Calculated properties

Formula	Symmetry	Case	Functional	Remark	Result
NiFe2	#139	neutral V_Ni center, 27-atom simulation cell, -0.5% equibiaxial strain parallel to (001)	r2SCAN+rVV10	-	electronic DOS in a window of about ±0.4 eV centered on the Fermi energy 0.609 states/eV per atom; spin polarization ratio near the Fermi energy -53.05 %; net spin magnetic moment per cell 53.2 Bohr magnetons; largest single-site spin moment (m_max) 2.721 Bohr magnetons
LiNbO3-type TaLiO3	-	(11-20) surface, t_film = 10.4 Å	r2SCAN	-	electron affinity χ 3.11 eV
ZrHfN2	#187	Na_Hf center, 25% Na substitution	r2SCAN	doubtful: the average over energy may be far from the value at the Fermi level itself, and can even change the other way	electronic DOS in a window of about ±0.4 eV centered on the Fermi energy 0.290 states/eV per atom
FeMn2O6	#64	-	LDA	not the ground state	magnetic moment 0.89 μB/atom